* BaZrSi2O7 (P2_1/c, #14): r²SCAN + spin-orbit coupling energy separation of the spin-split valence bands 0.00 meV, k-linear spin-splitting coefficient of the valence band 0.00 eV Å, SOC-induced conduction-band spin splitting 0.00 meV, spin-splitting strength α in the conduction band 0.00 eV Å
* CaCeN2 (R-3m, #166): r²SCAN + spin-orbit coupling energy separation of the spin-split valence bands 0.00 meV, k-linear spin-splitting coefficient of the valence band 0.00 eV Å, SOC-induced conduction-band spin splitting 0.00 meV, spin-splitting strength α in the conduction band 0.00 eV Å
* Rb2GeSi3O9 (P63/m): r²SCAN + spin-orbit coupling energy separation of the spin-split valence bands 0.00 meV, k-linear spin-splitting coefficient of the valence band 0.00 eV Å, SOC-induced conduction-band spin splitting 0.00 meV, spin-splitting strength α in the conduction band 0.00 eV Å
* CsLu2CuS4 (Cmcm, #63): r²SCAN + spin-orbit coupling energy separation of the spin-split valence bands 0.00 meV, k-linear spin-splitting coefficient of the valence band 0.00 eV Å, SOC-induced conduction-band spin splitting 0.00 meV, spin-splitting strength α in the conduction band 0.00 eV Å
* BaYSi4N7 (P6_3mc, #186): r²SCAN + spin-orbit coupling energy separation of the spin-split valence bands 0.00 meV, SOC-induced conduction-band spin splitting 0.00 meV
* Ra2PdO3 (Immm, #71): r²SCAN + spin-orbit coupling energy separation of the spin-split valence bands 0.00 meV, k-linear spin-splitting coefficient of the valence band 0.00 eV Å, SOC-induced conduction-band spin splitting 0.00 meV, spin-splitting strength α in the conduction band 0.00 eV Å
* YInSnCl6 (P312): r²SCAN + spin-orbit coupling energy separation of the spin-split valence bands 5 meV, k-linear spin-splitting coefficient of the valence band 0.06 eV Å, SOC-induced conduction-band spin splitting 220 meV
* Ba2GaAsTe5 (Pnma, #62): r²SCAN + spin-orbit coupling energy separation of the spin-split valence bands 0.00 meV, k-linear spin-splitting coefficient of the valence band 0.00 eV Å, SOC-induced conduction-band spin splitting 0.00 meV, spin-splitting strength α in the conduction band 0.00 eV Å
* Na14Mg2S9 (P-3, #147): r²SCAN + spin-orbit coupling energy separation of the spin-split valence bands 0.00 meV, k-linear spin-splitting coefficient of the valence band 0.00 eV Å, SOC-induced conduction-band spin splitting 0.00 meV, spin-splitting strength α in the conduction band 0.00 eV Å
* MgScInBr6 (P312, #149): r²SCAN + spin-orbit coupling energy separation of the spin-split valence bands 0.00 meV, k-linear spin-splitting coefficient of the valence band 0.08 eV Å, SOC-induced conduction-band spin splitting 0.00 meV, spin-splitting strength α in the conduction band 0.05 eV Å
* SrMg(SO4)2 (R-3, #148): r²SCAN + spin-orbit coupling energy separation of the spin-split valence bands 0.00 meV, k-linear spin-splitting coefficient of the valence band 0.00 eV Å, SOC-induced conduction-band spin splitting 0.00 meV, spin-splitting strength α in the conduction band 0.00 eV Å
* C10H15NO3 (P21): r²SCAN + spin-orbit coupling energy separation of the spin-split valence bands 0.00 meV, SOC-induced conduction-band spin splitting 0.00 meV
* Li2Cu3SbO8 (R-3): r²SCAN + spin-orbit coupling energy separation of the spin-split valence bands 0.00 meV, k-linear spin-splitting coefficient of the valence band 0.00 eV Å, SOC-induced conduction-band spin splitting 0.00 meV, spin-splitting strength α in the conduction band 0.00 eV Å
* GaHSe (Cm): r²SCAN + spin-orbit coupling energy separation of the spin-split valence bands 2 meV, SOC-induced conduction-band spin splitting 57 meV
* KLi4NbO5 (P-1, #2): r²SCAN + spin-orbit coupling energy separation of the spin-split valence bands 0.00 meV, k-linear spin-splitting coefficient of the valence band 0.00 eV Å, SOC-induced conduction-band spin splitting 0.00 meV, spin-splitting strength α in the conduction band 0.00 eV Å
* Th3WN6 (Cmc2_1, #36): r²SCAN + spin-orbit coupling energy separation of the spin-split valence bands 36 meV, SOC-induced conduction-band spin splitting 0.00 meV
* IrBr3 (C2/m): r²SCAN + spin-orbit coupling energy separation of the spin-split valence bands 0.00 meV, k-linear spin-splitting coefficient of the valence band 0.00 eV Å, SOC-induced conduction-band spin splitting 0.00 meV, spin-splitting strength α in the conduction band 0.00 eV Å
* NaAgCl4 (P2_1/c, #14): r²SCAN + spin-orbit coupling energy separation of the spin-split valence bands 0.00 meV, k-linear spin-splitting coefficient of the valence band 0.00 eV Å, SOC-induced conduction-band spin splitting 0.00 meV, spin-splitting strength α in the conduction band 0.00 eV Å
* Ac2NTeF (I-4m2, #119): r²SCAN + spin-orbit coupling energy separation of the spin-split valence bands 15 meV, k-linear spin-splitting coefficient of the valence band 0.22 eV Å, SOC-induced conduction-band spin splitting 0.00 meV
* Cs2NaLiSe2 (Ibam): r²SCAN + spin-orbit coupling energy separation of the spin-split valence bands 0.00 meV, k-linear spin-splitting coefficient of the valence band 0.00 eV Å, SOC-induced conduction-band spin splitting 0.00 meV, spin-splitting strength α in the conduction band 0.00 eV Å
* C17H18O3S (P-1, #2): r²SCAN + spin-orbit coupling energy separation of the spin-split valence bands 0.00 meV, k-linear spin-splitting coefficient of the valence band 0.00 eV Å, SOC-induced conduction-band spin splitting 0.00 meV, spin-splitting strength α in the conduction band 0.00 eV Å
* monoclinic Cu2GeS3 (Cc): r²SCAN + spin-orbit coupling energy separation of the spin-split valence bands 5 meV, k-linear spin-splitting coefficient of the valence band 0.14 eV Å, SOC-induced conduction-band spin splitting 1 meV, spin-splitting strength α in the conduction band 0.11 eV Å
* C8H7N3O3 (Cc, #9): r²SCAN + spin-orbit coupling energy separation of the spin-split valence bands 0.00 meV, SOC-induced conduction-band spin splitting 0.00 meV
* Sc4N2S3 (C2/m, #12): r²SCAN + spin-orbit coupling energy separation of the spin-split valence bands 0.00 meV, k-linear spin-splitting coefficient of the valence band 0.00 eV Å, SOC-induced conduction-band spin splitting 0.00 meV, spin-splitting strength α in the conduction band 0.00 eV Å